{"formula": "amorphous Si3N4 with 4.3 NH2 and 4.3 NH per nm²", "case": "reaction Ru(dmbd)(CO)3 → Ru(dmbd)(CO)2* + CO (Ru(dmbd)(CO)3 = tricarbonyl(2,3-dimethylbutadiene)ruthenium) at a full inhibitor layer of acetylacetone (enol) (bound by Hacac + NH2* → C5H7O2* + NH3; 3.4 per nm²), 1.16 nm² cell", "xc": "r²SCAN+rVV10", "remark": "not checked against measurements; a structure isn't fully relaxed; from a constrained structure, not a true saddle; its edge-sharing tetrahedra may be unusually reactive; one patch of a glass that a learned potential made; the slab has a lower form", "TS energy relative to separated reactants [eV]": 7.12, "activation barrier relative to the adsorbed state [eV]": 7.71, "shift of the transition-state energy by the inhibitor, inhibited less uninhibited surface, each at its best site [eV]": 6.12}
{"formula": "clean Cu(111)", "case": "reaction RuO4 → RuO3* + O* at a full inhibitor layer of 2,2,6,6-tetramethyl-3,5-heptanedione (enol) (bound by Hthd → C11H19O2* + ½ H2; 1.3 per nm²), slab cell with a surface area of 1.48 nm²", "xc": "optB88-vdW//r²SCAN+rVV10", "remark": "not checked against measurements; from a constrained structure, not a true saddle; the inhibitors move aside, over an unknown barrier", "TS energy relative to separated reactants [eV]": -2.66, "activation barrier relative to the adsorbed state [eV]": 0.56, "shift of the transition-state energy by the inhibitor, inhibited less uninhibited surface, each at its best site [eV]": -0.76}
{"formula": "a-SiO2 with an OH site density of 4.1 sites/nm²", "case": "reaction O-H* + Ru(EtCp)(dmpd) → O-Ru(EtCp)* + Hdmpd (Ru(EtCp)(dmpd) = (2,4-dimethylpentadienyl)(ethylcyclopentadienyl)ruthenium) at a full inhibitor layer of butylphosphonic acid (bound by BuPO3H2 + OH* → PC4H10O3* + H2O; 3.4 per nm²), slab cell with a surface area of 1.45 nm²", "xc": "r²SCAN+rVV10", "remark": "not checked against measurements; from a constrained structure, not a true saddle; one patch of a glass that a learned potential made; the slab has a lower form", "TS energy relative to separated reactants [eV]": 2.87, "activation barrier relative to the adsorbed state [eV]": 3.76, "shift of the transition-state energy by the inhibitor, inhibited less uninhibited surface, each at its best site [eV]": 3.43}
{"formula": "clean Ru(0001)", "case": "reaction Ru(EtCp)2 → C14H17Ru* + H* (by C-H scission; Ru(EtCp)2 = bis(ethylcyclopentadienyl)ruthenium) at a full inhibitor layer of thiophene (bound by thiophene → C4H4S*; 2.5 per nm²), slab cell with a surface area of 1.57 nm²", "xc": "optB88-vdW//r²SCAN+rVV10", "remark": "not checked against measurements", "TS energy relative to separated reactants [eV]": 0.12, "activation barrier relative to the adsorbed state [eV]": 1.26, "shift of the transition-state energy by the inhibitor, inhibited less uninhibited surface, each at its best site [eV]": 1.80, "energy of the adsorbed products relative to the separated reactants [eV]": 0.01}
{"formula": "amorphous Al2O3 with 7.2 OH per nm²", "case": "reaction MoCl5 → MoCl4* + Cl* at a full inhibitor layer of bis(dimethylamino)dimethylsilane (bound by SiMe2(NMe2)2 + H* → SiC4H12N* + C2H7N; 1.8 per nm²), less one molecule per cell,, 1.11 nm² cell", "xc": "r²SCAN+rVV10", "remark": "not checked against measurements; one patch of a glass that a learned potential made; the slab has a lower form", "TS energy relative to separated reactants [eV]": -1.09, "activation barrier relative to the adsorbed state [eV]": 0.61, "shift of the transition-state energy by the inhibitor, inhibited less uninhibited surface, each at its best site [eV]": 0.67, "energy of the adsorbed products relative to the separated reactants [eV]": -1.51}
{"formula": "bare a-HfO2", "case": "ligand transfer O* + TiF4 → O-TiF3* + F*, which hands F to a top Hf atom (originally bonded to 5 O), A = 1.19 nm² per surface cell", "xc": "ωB97M-V//r²SCAN+rVV10", "remark": "not checked against measurements; a higher saddle may lie on the way; one patch of a glass that a learned potential made", "TS energy relative to separated reactants [eV]": -2.30, "reverse reaction barrier [eV]": 0.02}
{"formula": "a-Ta2O5 with an OH site density of 4.7 sites/nm²", "case": "reaction Ru(tmm)(CO)3 → Ru(tmm)(CO)2* + CO (Ru(tmm)(CO)3 = tricarbonyl(trimethylenemethane)ruthenium) at a full inhibitor layer of ethanol (bound by EtOH + OH* → C2H5O* + H2O; 4.7 per nm²), less one molecule per cell,, slab cell with a surface area of 1.27 nm²", "xc": "ωB97M-V//r²SCAN+rVV10", "remark": "not checked against measurements; a higher saddle may lie on the way; from a constrained structure, not a true saddle; one patch of a glass that a learned potential made; the constraint may raise the top; the slab has a lower form", "TS energy relative to separated reactants [eV]": 2.82, "activation barrier relative to the adsorbed state [eV]": 3.54, "shift of the transition-state energy by the inhibitor, inhibited less uninhibited surface, each at its best site [eV]": 2.18}
{"formula": "Cu2O(100) surface bearing 5.6 bridging OH groups per nm², representing the native oxide of copper", "case": "reaction Hf(NMe2)4 → Hf(NMe2)3* + NMe2* (Hf(NMe2)4 = tetrakis(dimethylamido)hafnium) at a full inhibitor layer of 3-hexyne (bound by hexyne + H* → C6H11*; 2.8 per nm²), less one molecule per cell,, slab cell with a surface area of 1.43 nm²", "xc": "optB88-vdW//r²SCAN+rVV10", "remark": "not checked against measurements; an unconfirmed saddle", "TS energy relative to separated reactants [eV]": 0.04, "activation barrier relative to the adsorbed state [eV]": 1.10}
{"formula": "bare W(110)", "case": "reaction [C2H3O2]* + Mo(MeCp)(CO)2(NO) → [C2H3O2]Mo(MeCp)(CO)(NO)* + CO (Mo(MeCp)(CO)2(NO) = dicarbonyl(methylcyclopentadienyl)(nitrosyl)molybdenum) at a full inhibitor layer of acetic acid (bound by AcOH → C2H3O2* + ½ H2; 7.4 per nm²), less one molecule per cell,, 1.48 nm² cell", "xc": "r²SCAN+rVV10", "remark": "not checked against measurements; an unconfirmed saddle", "TS energy relative to separated reactants [eV]": 1.79, "activation barrier relative to the adsorbed state [eV]": 2.28}
{"formula": "amorphous SiO_x (x = 1.5) in a supercell of composition Si44O66", "case": "reaction Si-Si + NH3 → Si-NH2 + H-Si of one molecule with one Si-Si bond, single reaction site chosen for low ETS, 2.42 Å bond, first shell of attacked Si: 2 O and 2 Si, of leaving Si: 2 O and 2 Si, θ at the leaving atom = 101°, 105° and 125° relative to the bond", "xc": "PBE0-D3(BJ) on r²SCAN+rVV10 geometries", "remark": "barely checked against measurements; the glass is a bond-switching model; probably about 0.2 eV too low, to judge by coupled cluster on molecules; the search may have missed a lower form", "E(TS) − E(free molecule) − E(empty glass) [eV]": 1.87}
{"formula": "hydroxylated monoclinic ZrO2 (-111) surface with a bridging OH density of 4.5 nm⁻²", "case": "reaction Ru(tmm)(CO)3 → Ru(tmm)(CO)2* + CO (Ru(tmm)(CO)3 = tricarbonyl(trimethylenemethane)ruthenium) at a full inhibitor layer of butanal (bound by butanal + H* → C4H9O*; 3.0 per nm²), less one molecule per cell,, slab cell with a surface area of 1.33 nm²", "xc": "r²SCAN+rVV10", "remark": "not checked against measurements", "TS energy relative to separated reactants [eV]": 0.88, "activation barrier relative to the adsorbed state [eV]": 1.86, "shift of the transition-state energy by the inhibitor, inhibited less uninhibited surface, each at its best site [eV]": 0.18, "energy of the adsorbed products relative to the separated reactants [eV]": 0.68, "reaction energy including product desorption, relative to the separated reactants [eV]": 0.72}
{"formula": "amorphous silicon oxycarbide with 9% C and no H (modelled as Si42C10O64)", "case": "reaction Si-O + H2 → Si-H + H-O of one molecule with one Si-O bond, at one 1.63 Å bond picked as typical, with the attacked Si bonded to 4 O, and the leaving O to 2 Si at an angle of 134° to the bond", "xc": "r²SCAN on r²SCAN+rVV10 geometries", "remark": "barely checked against measurements; the glass is a bond-switching model; probably about 0.2 eV too low, to judge by coupled cluster on molecules", "E(TS) − E(free molecule) − E(empty glass) [eV]": 2.72, "ETS − E(lowest state of the molecule beside the bond) [eV]": 2.55}
{"formula": "clean (100) surface of TiN", "case": "reaction RuCp2 → C10H9Ru* + H* (by C-H scission, on the surface's metal atoms; RuCp2 = bis(cyclopentadienyl)ruthenium) at a full inhibitor layer of butanal (bound by butanal → C4H7O* + ½ H2; 5.6 per nm²), slab cell with a surface area of 1.78 nm²", "xc": "rev-vdW-DF2//r²SCAN+rVV10", "remark": "not checked against measurements; from a constrained structure, not a true saddle", "TS energy relative to separated reactants [eV]": 5.29, "shift of the transition-state energy by the inhibitor, inhibited less uninhibited surface, each at its best site [eV]": 4.45}